Calculated properties

a-Si3N4 surface at coverages of 4.3 nm⁻² for NH2 and 4.3 nm⁻² for NH, etch step (*N)3Si(NH2) + HF(g) → (*N)3SiF + NH3(g) (HF replacing NH2, with a neighbouring group of the surface as the proton's relay), Si site with initial Si-N bond lengths of 1.72, 1.75, 1.77 and 1.77 Å, cleavage of the 1.72 Å bond, 1.16 nm² surface cell; r2SCAN+rVV10 (remark: its edge-sharing tetrahedra may be unusually reactive; one patch of a glass that a learned potential made; one site of one small amorphous model; the surface is metastable, as it has a lower form); highest occupied energy level of the slab relative to vacuum after the reaction step and removal of any gaseous product -4.71 eV; lowest unoccupied orbital energy ε_LUMO of the slab relative to E_vac (post-step, any volatile product removed) -0.86 eV; Δμ per cell along the outward normal (final minus initial surface, any gaseous product removed) -0.13 e Å
(2×1)-reconstructed Si(100) with OH/H-capped dimers (one of each per dimer, every OH on the same side of the row) after OH→F exchange of 3.4 per nm², simulation cell with a 1.18 nm² cross-section parallel to the surface; HSE06//r2SCAN+rVV10 (remark: r2SCAN+rVV10 missed its lab check on level shifts); E_VBM − E_vac of the slab -6.25 eV; E_LUMO − E_vac of the slab -4.47 eV
non-crystalline Al2O3 with 7.2 surface OH groups per square nanometer, inhibitor layer of butyltrihydroxysilane (bound by Si(nBu)(OH)3 + OH* → SiC4H11O3* + H2O), 1.11 nm² slab cell, inhibitor loading 0.9 molecules/nm²; r2SCAN+rVV10 (remark: one patch of a glass that a learned potential made; sensitive to the site; the slab has a lower form); highest occupied state of the slab referenced to the vacuum level -6.75 eV; E_CBM − E_vac of the slab -2.11 eV
hydroxylated monoclinic ZrO2(-111), with 2.3 terminal OH, 2.3 bridging OH and 2.3 H2O per nm², etch step *Zr + *OH + HBr(g) → *Zr-Br + H2O(g) (HBr turning OH into H2O), computational cell spanning 1.33 nm² in the surface plane; r2SCAN+rVV10; highest occupied level of the slab relative to the vacuum level before reaction -6.65 eV; slab LUMO energy vs. vacuum before the reaction step -2.17 eV; highest occupied energy level of the slab relative to vacuum after the reaction step and removal of any gaseous product -6.61 eV; lowest unoccupied orbital energy ε_LUMO of the slab relative to E_vac (post-step, any volatile product removed) -2.47 eV
α-cristobalite SiO2(101) at a hydroxyl coverage of 4.9 nm⁻² (one OH per silanol Si), reaction O-AlEt2* + NH2 → O-AlEt(CH2CH2)* + NH3 (hydrogen abstraction by a radical; following O-H* + AlEt3 → O-AlEt2* + C2H6; the grafted Al is bonded to one O and one OH of the surface), calculated in a cell of 1.63 square nanometers; r2SCAN+rVV10; slab HOMO energy vs. vacuum after reaction (any gas-phase product removed) -3.80 eV; lowest unoccupied orbital energy of the slab on the vacuum scale after the step, once any gaseous product has left -1.64 eV; Δμ_z per cell (z outward, surface after the step minus surface before, any gaseous product removed) 0.00 e Å
MoS2 monolayer with an O adatom density of 0.7 nm⁻², simulation cell with a 1.40 nm² cross-section parallel to the surface; HSE06//r2SCAN+rVV10; E_VBM − E_vac of the slab -6.66 eV; E_LUMO − E_vac of the slab -4.54 eV
OH-covered 4H-SiC(0001) (one OH on each outermost Si), etch step (*C)3Si(OH) + HF(g) + H2O(g) → (*C)3SiF + H2O(g) + H2O(g) (HF replacing OH, with H2O as the proton's relay), computational cell spanning 0.98 nm² in the surface plane; r2SCAN+rVV10 (remark: on the hexagonally stacked one of this polytype's two terraces); highest occupied level of the slab relative to the vacuum level before reaction -5.79 eV; slab LUMO energy vs. vacuum before the reaction step -3.01 eV; highest occupied energy level of the slab relative to vacuum after the reaction step and removal of any gaseous product -5.90 eV; lowest unoccupied orbital energy ε_LUMO of the slab relative to E_vac (post-step, any volatile product removed) -3.13 eV
non-crystalline HfO2 with 6.7 surface OH groups per square nanometer, full inhibitor layer of diethyl disulfide (bound by Et2S2 → Et2S2*), 1.19 nm² slab cell, inhibitor loading 0.8 molecules/nm²; r2SCAN+rVV10 (remark: one more molecule would fit; one patch of a glass that a learned potential made; this layer may not form); highest occupied state of the slab referenced to the vacuum level -5.34 eV; E_CBM − E_vac of the slab -1.49 eV
non-crystalline Ta2O5 with 4.7 surface OH groups per square nanometer, full inhibitor layer of acetylacetone (enol) (bound by Hacac + OH* → C5H7O2* + H2O), 1.27 nm² slab cell, inhibitor loading 3.1 molecules/nm²; r2SCAN+rVV10 (remark: one patch of a glass that a learned potential made; the slab has a lower form); highest occupied state of the slab referenced to the vacuum level -5.22 eV; E_CBM − E_vac of the slab -2.57 eV
(110)-oriented Si with an otherwise H-saturated surface, reaction CH3* + H* → CH4(g) (recombinative desorption) at two top atoms that surface each other across a trough (Si-CH3 and Ge-H), calculated in a cell of 1.25 square nanometers; r2SCAN+rVV10 (remark: its k-points omit Γ, so the gap may be too wide); highest occupied level of the slab relative to the vacuum level before the reaction -5.17 eV; energy of the slab's lowest unoccupied state relative to the vacuum level before reaction -3.11 eV; slab HOMO energy vs. vacuum after reaction (any gas-phase product removed) -5.07 eV
clean InP(110), reaction As (adatom) + P (top layer) → As (top layer) + P (adatom) (incorporation of an adatom), 1.47 nm² cell; r2SCAN+rVV10 (remark: its k-points omit Γ, so the gap may be too wide); highest occupied level of the slab (with As as an adatom, relative to vacuum) -5.47 eV; lowest unoccupied level of the slab (with As as an adatom, relative to vacuum) -4.41 eV; highest occupied level of the slab (with As in the top layer, and the P atom that it displaced as an adatom nearby, relative to vacuum) -5.40 eV; lowest unoccupied level of the slab (with As in the top layer, and the P atom that it displaced as an adatom nearby, relative to vacuum) -4.50 eV